First-principles data

At the DFT-LDA level, a sheet of SnFBr (P21/m) (1 layer) shows an EA of 3.3 eV.
According to DFT-LDA, the (110) surface of InGaSb2 (Pmc21) (7.7 Å film) has an EA of 4.1 eV.
According to DFT-LDA, the (0001) surface of Mg3V2O8 (R-3m) (13.7 Å film) has an EA of 5.6 eV.
At the HISS level, a (11$\bar{2}$0) slab of BaMgBiH (P3m1) (7.2 Å film) shows an EA of 2.6 eV.
At the HSE03 level, the (010) surface of Tl2ZrSe3 (P21/m) (8.0 Å film) shows an EA of 3.3 eV.
According to BEEF-vdW, a (10$\bar{1}$0) slab of Zn$_3$Se$_2$Te (P6$_3$mc) (10.6 Å film) has an EA of 4.1 eV.
At the r2SCAN+rVV10 level, a (010) slab of MnSbS$_2$Cl (Pnma) (5.7 Å film) (remark: not the ground state) shows an EA of 4.6 eV.
According to HSE, a (100) film of Mg2TaN3 (about 10 Å thick ({11-20} on the underlying hexagonal axes), with Ca for the outermost Mg) has an EA of 0.9 eV.
At the r²SCAN level, a 2D form of SnGeS$_2$Se$_2$ (P2$_1$/m) (2 layers) shows an EA of 5.4 eV.
According to r2SCAN+rVV10, a 2D form of Hf$_3$SnSe$_8$ (P2/m) (2 layers) has an EA of 5.8 eV.
According to r2SCAN+D3(BJ)-ATM, a (11$\bar{2}$0) slab of Ba$_4$N$_2$HBr (R$\bar{3}$m) (8.0 Å film) has an EA of 1.0 eV.
According to HSE, a S-for-O substitution (1-fold site) in a sheet of ZrW$_2$O$_8$ (1 in 24) (remark: doubtful) has an EA of 4.9 eV.
At the EV93 level, a (11$\bar{2}$0) slab of MgPb$_2$S$_2$Se (P3m1) (4.1 Å film) shows an EA of 2.3 eV.
According to GGA-PBEsol, a (11$\bar{2}$0) slab of Rb$_2$KRhCl$_6$ (P$\bar{3}$m1) (10.5 Å film) has an EA of 4.1 eV.
At the r2SCAN+SOC level, the (11-20) surface of BaThSb2 (R-3m) (4.6 Å film) shows an EA of 2.8 eV.
At the r²SCAN level, a (110) slab of half-Heusler ScNiSb (F$\bar{4}$3m) (12.8 Å film) shows an EA of 3.7 eV.
According to DFT-LDA, a sheet of Bi2Sb2S3Te3 has an EA of 5.2 eV.
According to rVV10, a 2D form of Bi$_5$SbSe$_3$Te$_6$ (Cm) (2 layers) (remark: doubtful) has an EA of 5.1 eV.
At the TM level, a (001) slab of BaAu$_2$SiSe$_4$ (I222) (4.1 Å film) shows an EA of 3.3 eV.
According to r2SCAN+D3(BJ), a sheet of kermesite (Sb2OS2) (P-1) (1 layer) has an EA of 3.3 eV.
According to AM05, a (110) slab of In$_2$TeS (Pmn2$_1$) (15.6 Å film) has an EA of 4.2 eV.
According to BEEF-vdW, a (100) slab of In$_4$AlP$_3$Sb$_2$ (I$\bar{4}$m2) (8.6 Å film) has an EA of 4.1 eV.
According to HSE, a (11$\bar{2}$0) slab of BaCuSb (P6$_3$/mmc) (6.8 Å film) has an EA of 2.8 eV.
At the HSEsol level, a (010) slab of BeZnS$_2$ (about 7 Å thick ({110} on the underlying cubic axes), with Te for the outermost S) shows an EA of 3.0 eV.